We ran rev-vdW-DF2//r²SCAN+rVV10 on the reaction O-H* + HfCp2Me2 → O-Hf(C5H5)Me2* + CpH (HfCp2Me2 = bis(cyclopentadienyl)dimethylhafnium) at a full inhibitor layer of (dimethylamino)trimethylsilane (bound by SiMe3(NMe2) + H* → SiC3H9* + C2H7N; 2.5 per nm²) on amorphous HfO2 with 6.7 OH per nm² (1.19 nm² cell) (remark: not checked against measurements; one patch of a glass that a learned potential made) and found that its reaction energy to the adsorbed products, relative to the separated reactants is 0.85 eV and its energy of the separated products relative to the separated reactants is 1.12 eV. We ran transition-state theory on optB88-vdW//r²SCAN+rVV10 on H2 adsorbed on β-Si3N4(0001) with 6.0 OH and 6.0 NH per nm², carrying the product of O-H* + Ru(tmm)(CO)3 → O-Ru(CO)3(tmm·H)* (A = 1.50 nm², P = 10 Pa) (remark: not checked against measurements; the slab has a lower form) and found that its log10 of the equilibrium fractional coverage by the intact molecule at 250 °C, ignoring reactions is -7.4. We ran r²SCAN-D4//ωB97X-D3(BJ) on the ionizing collision of an electron with a free SiF3 molecule producing SiF2 + F⁺ + 2e (remark: not checked against measurements) and found that its thermochemical threshold at 0 K is 22.31 eV. We ran r²SCAN-D4//ωB97X-D3(BJ) on the gas-phase dissociative ionization e⁻ + ReI5 → ReI4⁺ + I + 2 e⁻ (remark: not checked against measurements) and found that its thermochemical threshold at 0 K is 8.65 eV. When gaseous Hf(OSiH2OSiH2Cl)CpCl2 is calculated with ωB97X-D3(BJ), the electric dipole moment is 2.94 D. We ran r2SCAN on the W_i defect in ordered Sc0.125Al0.875N (Cm) (alloy with ordered site occupancies) and found that its closest tungsten–nitrogen distance, charge state +6 is 1.82 Å, its closest tungsten–nitrogen distance, charge state +5 is 1.83 Å, its closest tungsten–nitrogen distance, charge state +4 is 2.02 Å, its closest tungsten–nitrogen distance, charge state +3 is 2.14 Å, its closest tungsten–nitrogen distance, charge state +1 is 2.26 Å and its closest tungsten–nitrogen distance, charge state 0 is 2.19 Å. When the reaction Ru(EtCp)(dmpd) → Ru(EtCp)* + dmpd* (Ru(EtCp)(dmpd) = (2,4-dimethylpentadienyl)(ethylcyclopentadienyl)ruthenium) on bare (111) face of copper (supercell area of 0.88 nm²) is calculated with r²SCAN+rVV10 (remark: not checked against measurements), the energy of the adsorbed products relative to the separated reactants, with surface annealing is -0.26 eV. When P21/c Hf0.5Zr0.5O2 co-doped with 6.25% Al and 6.25% Ga on the cation sublattice, charge-compensated by vacancies on 3.12% of O sites (fully relaxed, single Hf14Zr14Al2Ga2O62 SQS) is calculated with r²SCAN+rVV10, the average QTAIM atomic charge of Al is 2.59 e, the average QTAIM atomic charge of Hf is 2.72 e, the average QTAIM atomic charge of Zr is 2.67 e, the average QTAIM atomic charge of Ga is 2.00 e and the average QTAIM atomic charge of O is -1.36 e. We ran r2SCAN on an O atom (neighbours Ga at 1.90 Å (which has 4 O), In at 2.27 Å (6 O), In at 2.37 Å (4 O), In at 2.40 Å (5 O); 3.03 Å from the defect) at an O vacancy (charge +1; the missing O was bonded to 3 In and 1 Ga; nearest metals In at 1.9 Å, Ga at 2.0 Å, In at 2.7 Å, In at 2.7 Å and In at 3.6 Å) in amorphous multicomponent oxide with In, Ga and Zn cations in a mole ratio of 3:1:1 (remark: not checked against measurements; a learned potential made the glass; this form is never the stable one in HSE06) and found that its one-third of the trace of the ¹⁷O hyperfine tensor is -53.8 MHz, its ¹⁷O hyperfine coupling Axx (smallest-magnitude principal value) is -42.5 MHz, its oxygen-17 principal hyperfine parameter A of intermediate magnitude is -42.7 MHz and its ¹⁷O hyperfine principal value (largest in magnitude) is -76.1 MHz. We ran HSE06 (partly with r²SCAN force constants) + T-matrix and Boltzmann transport on interstitial Ni in zinc-blende InP (F-43m) (neutral, 1e20 defects/cm³) (remark: the same calculation in r2SCAN missed its lab check; rough, as an atom is too loosely held to be harmonic) and found that its average phonon-defect scattering rate at 0.5 THz due to force-constant changes only is 0.018 ns⁻¹, its average phonon-defect scattering rate at 1 THz due to force-constant changes only is 0.63 ns⁻¹, its average phonon-defect scattering rate at 1.5 THz due to force-constant changes only is 15 ns⁻¹, its average phonon-defect scattering rate at 2 THz due to force-constant changes only is 51 ns⁻¹ and its average phonon-defect scattering rate at 3 THz due to force-constant changes only is 30 ns⁻¹. We ran PBEsol on HSE06 geometries on Zr on Al's site in alpha-Al2O3 (R-3c) (charge 0, spin 1/2, about C1 symmetry, nucleus: Al with 6 O at 1.80 to 2.00 Å, 3.25 Å from the atom with the most spin) and found that its aluminum-27 nuclear quadrupole coupling eQV_zz/h is -4.31 MHz and its Voronoi spin population of the atom is 0.007 electrons. We ran HSE06 on the Fe_Hf defect in ordered Hf0.5Zr0.5O2 (Pc) (polar orthorhombic phase, Hf and Zr in alternate (001) planes, charge 0, spin 3, about C1 symmetry, nucleus: Fe with 6 O at 2.03 to 2.09 Å, part of the defect and with the most spin) (remark: a lower, rearranged state exists) and found that its Voronoi spin population of the atom is 4.300 electrons, its s-projected spin magnetization within the atom's PAW sphere is 0.011 electrons, its p-orbital spin population in the atom's PAW sphere is 0.015 electrons and its d contribution to the site's PAW-sphere spin magnetisation is 4.226 electrons. When the aqueous cleavage of the Si-O bond of Si(OH)2-O in the ring Si(OH)2O(SiH2O)2 (a cluster model of strained SiO2) by water (helped by H3PO4) (3 further explicit waters, etchant at 1 mol/L, associative path) is calculated with ωB97M-V/C-PCM//B3LYP-D4 (remark: this method missed its lab check; the change with temperature is unreliable), the common logarithm of the transition-state theory (TST) rate per bond per second in 1 molar etchant at 80 °C is -2.1 and the common logarithm of the transition-state theory (TST) rate per bond per second in 1 molar etchant at 160 °C is -1.6. We ran scalar-relativistic MP2 on an isolated neutral He–La atom pair (lowest electronic state found, classical scattering, repulsive part of the potential, vs. center-of-mass energy) (remark: not checked against measurements) and found that its σm at 100 eV is 1.98 Å², its σm at 300 eV is 0.997 Å², its σm at 1000 eV is 0.394 Å² and its σm at 3000 eV is 0.148 Å². We ran HSE06 (relaxed in HSE06) on interstitial H in amorphous In-Ga oxide (In:Ga = 3:1) (mean over sites, Fermi level at the conduction band minimum, against ½H2) (remark: a learned potential made the glass; not checked against measurements) and found that its E_form, charge state +1 is -0.91 eV. When InP:C (F-43m, N_C = 7.3×10²⁰ cm⁻³, 3.7% of P sites) (regular array of uncharged dopant atoms, r2SCAN+rVV10-optimized cell of the undoped host, spin-orbit effects omitted) is calculated with LAK on r²SCAN geometries (remark: not checked against measurements), the rms hole–impurity matrix element times supercell volume at momentum transfer 0.62 Å⁻¹, 0.28 eV from the band edge is 7 eV Å³. When an isolated Rh atom adsorbed on the clean α-MoO3(010) surface (without surface reaction) is calculated with r²SCAN+rVV10 (remark: this method missed its lab check), the single-atom adsorption strength relative to the gas-phase atom (higher = more strongly bound) is 3.49 eV. When the reaction SiHCl3(g) → SiHCl2* + Cl* (dissociative adsorption) at the two atoms of the upper terrace's last dimer (bare Si and bare Si) on otherwise H-terminated Si(001)-(2×1) with rebonded SB steps (surface supercell of 4.73 nm²) is calculated with transition-state theory on HSE06-D3(BJ)//r²SCAN+rVV10 with a ωB97M-V cluster correction (remark: r2SCAN+rVV10 missed its lab check on barriers; a bare dimer is flat rather than buckled in some state), the log₁₀ of the rate of crossing the barrier from the gas, per free site, in s⁻¹, at p = 1 Torr and T = 400 °C is 2.2, the log₁₀ of the rate of crossing the barrier from the gas, per free site, in s⁻¹, at p = 1 Torr and T = 600 °C is 2.1, the log₁₀ of the rate of crossing the barrier from the gas, per free site, in s⁻¹, at p = 1 Torr and T = 800 °C is 2.0 and the log₁₀ of the rate of crossing the barrier from the gas, per free site, in s⁻¹, at p = 1 Torr and T = 1000 °C is 2.0. We ran a collision-limit estimate on ωB97M(2)//PBE0-D3(BJ) with Lindemann falloff on the gas-phase reaction Co(Me-amd)2 → Co(CH3NC(CH3)N)(Me-amd) + CH3 (Me-amd: N,N'-dimethylacetamidinate) (remark: not checked against measurements; a ground state's spin is unsure) and found that its common logarithm of an upper bound to k in s⁻¹ at 300 °C, N2 bath gas at 100 Pa is -7.5. We ran optB88-vdW//r²SCAN+rVV10 on the reaction [C4H12NSi]* + Ru(dmbd)(CO)3 → [C4H12NSi]Ru(dmbd)(CO)2* + CO (Ru(dmbd)(CO)3 = tricarbonyl(2,3-dimethylbutadiene)ruthenium) at a full inhibitor layer of bis(dimethylamino)dimethylsilane (bound by SiMe2(NMe2)2 + H* → SiC4H12N* + C2H7N; 0.7 per nm²) on methylated amorphous SiO2 with 2.8 × 10¹⁴ Si-CH3/cm² and 1.4 × 10¹⁴ OH/cm² (SiOCH model) (supercell area of 1.45 nm²) (remark: not checked against measurements; an unconfirmed saddle; one patch of a glass that a learned potential made; the slab may have a lower form) and found that its apparent activation energy relative to the separated reactants is 0.93 eV and its Ea from the adsorbed state is 1.76 eV. We ran HSE06 on B_ad on free-standing ML h-BN (remark: not checked against measurements) and found that its neutral formation energy referenced to α-B is 5.74 eV, its zero-charge formation energy in B-rich growth conditions is 5.74 eV and its zero-charge formation energy in N-rich growth conditions is 8.41 eV. When a free-standing 0.37 nm thick (101) film of CuAl2 (I4/mcm) (6 atomic layers, both faces Al-terminated and cut 0.34 Å above the next Cu layer, 300 K, current along [010]) is calculated with r2SCAN (remark: not checked against measurements), the width-normalised ballistic conductance for a chemical potential shift of -0.2 eV is 5.03 G₀/nm, the width-normalised ballistic conductance for a chemical potential shift of -0.1 eV is 4.61 G₀/nm, the width-normalised ballistic conductance for a chemical potential shift of +0.1 eV is 4.18 G₀/nm and the width-normalised ballistic conductance for a chemical potential shift of +0.2 eV is 4.11 G₀/nm. We ran transition-state theory on r²SCAN+rVV10 on the reaction Si-H + CH3OH → Si-OCH3 + H2 of one molecule with one Si-H bond in Si44N62H26 supercell representing amorphous SiN:H with 20 at% H (at one 1.47 Å Si–H bond selected for a low transition-state energy, attacked Si coordinated by 1 H and 3 N, leaving H by 1 Si) (remark: not checked against measurements; the glass is a bond-switching model; no tunnelling or back reaction) and found that its log10 of the pre-exponential factor in s⁻¹ at 25 °C, including the zero-point contribution is 14.2, its decadic logarithm of the rate coefficient in s⁻¹ for a molecule in the site neighbouring the bond at 400 °C is -1.4, its decadic logarithm of the rate in s⁻¹, normalised per bond, with the dissolved molecules in equilibrium with 1 bar of gas at 400 °C is -2.5, its log10 of the pre-exponential factor in s⁻¹ at 400 °C, including the zero-point contribution is 12.9, its decadic logarithm of the rate coefficient in s⁻¹ for a molecule in the site neighbouring the bond at 900 °C is 4.4 and its decadic logarithm of the rate in s⁻¹, normalised per bond, with the dissolved molecules in equilibrium with 1 bar of gas at 900 °C is 0.8. When COOH adspecies on the Si termination of NiSi2(111) is calculated with r²SCAN+rVV10//rev-vdW-DF2 (remark: the same calculation in rev-vdW-DF2 missed its lab check), the formation energy referenced to gas-phase H2O, CH4 and H2 is 1.90 eV. We ran PBE0-D3(BJ)//ωB97X-D3(BJ) on the reactant complex of the gas-phase oxidative addition Mo(CH2CHCH2)Cp(CO) + CH3CH2I → Mo(CH2CHCH2)(C2H5)CpI(CO) (singlet spin state) (remark: not checked against measurements) and found that its enthalpy at 298 K with respect to the infinitely separated reactants is -104.3 kJ/mol. We ran PBEsol on HSE06 geometries on interstitial H (charge 0; spin moment 1 μB; 0.1 Å into the Si from the interface; nearest its centre are H at 0.0 Å, Si at 1.5 Å and Si at 2.3 Å) in a stack of SiO2 on Si(001) (model 2) (remark: atoms' shifts narrowly missed their lab check; one small model of the interface) and found that its initial-state Si 2p binding energy shift due to the defect, for a single atom 3.1 Å from the defect centre is -0.01 eV, its initial-state Si 2p binding energy shift due to the defect, for a single atom 3.2 Å from the defect centre is 0.01 eV, its initial-state O 1s binding energy shift due to the defect, for a single atom 3.2 Å from the defect centre is 0.05 eV, its defect-induced Si 2p core-level binding energy shift (initial-state approximation, single atom at 3.5 Å from the defect centre, lower-valued of 2 groups there) is -0.18 eV, its defect-induced initial-state Si 2p binding-energy shift for one atom 3.5 Å from the defect center (higher-valued of 2 site types at that distance) is 0.05 eV and its initial-state O 1s binding energy shift due to the defect, for a single atom 3.5 Å from the defect centre is 0.08 eV. We ran PBE0-D3(BJ)//ωB97X-D3(BJ) on the gas-phase dissociative electron attachment e⁻ + EtCOOH → CH3CH2CO⁻ + OH (parent molecule: propionic acid) (remark: not checked against measurements) and found that its thermochemical threshold at 0 K is 4.36 eV. When an O atom (bonded to 1 In, 1 Ga and 1 Zn; 3.51 Å from the defect) at interstitial H (charge -1; as H on metal; nearest metals Ga at 1.5 Å, Zn at 2.5 Å, In at 2.5 Å, Ga at 3.0 Å and Zn at 3.4 Å) in amorphous multicomponent oxide with In, Ga and Zn cations in a mole ratio of 1:3:2 is calculated with LAK on r²SCAN geometries (remark: such values missed their lab check; a learned potential made the glass; usually not the lowest form at this charge), the ¹⁷O NMR quadrupolar coupling parameter C_Q is 4.47 MHz. We ran r2SCAN on an In atom (bonded to 5 O and 1 H; to 6 O without the defect; 2.03 Å from the defect) at an O vacancy holding one H (charge +1; as H on metal; the missing O was bonded to 1 In and 2 Ga; nearest metals Ga at 1.5 Å, Ga at 2.0 Å, In at 2.5 Å, In at 3.2 Å and Ga at 3.6 Å) in amorphous InGaZnO4 cooled from the melt at 3 K/ps (remark: such values missed their lab check, which had only other elements; a learned potential made the glass; includes a lasting rearrangement of the glass) and found that its ¹¹⁵In quadrupole coupling C_Q (eQV_zz/h) is -222 MHz and its electric field gradient asymmetry parameter is 0.52. We ran r²SCAN with HSE06 band edges on the Re_La defect in hexagonal lanthanum oxide (P-3m1) (remark: spin-orbit coupling matters here, and is left out; less sure for a partly filled d or f shell; r2SCAN misplaces the host's 4f levels; the host's gap may be too narrow) and found that its ε(0/−1) − Ev is 3.33 eV, its Ec − ε(0/−1) is 1.95 eV, its ε(−1/−2) − Ev is 4.48 eV and its Ec − ε(−1/−2) is 0.80 eV. We ran transition-state theory on r²SCAN+rVV10 on the reaction MoOCl4 → MoOCl3* + Cl* at a full inhibitor layer of acetic acid (bound by AcOH → C2H3O* + O* + ½ H2; 3.9 per nm²), less one molecule per cell, on bare (110) face of molybdenum (A = 1.54 nm², P = 10 Pa) (remark: not checked against measurements; from a constrained structure, not a true saddle; the product can fall back, so it assumes a further step that takes 1 s; with estimated vibrations) and found that its log10 of the net rate per site in s⁻¹ at 250 °C, ignoring competing reactions is 4.1, its log10 of the net rate per site in s⁻¹ at 400 °C, ignoring competing reactions is 3.8 and its log10 of the net rate per site in s⁻¹ at 550 °C, ignoring competing reactions is 3.2. When the As_i defect in 3C-silicon carbide is calculated with HSE06 (remark: the guest may have taken a host atom's site), the closest arsenic–carbon distance, charge state +5 is 1.90 Å, the closest arsenic–silicon distance, charge state +2 is 2.20 Å and the closest arsenic–silicon distance, charge state +1 is 2.20 Å.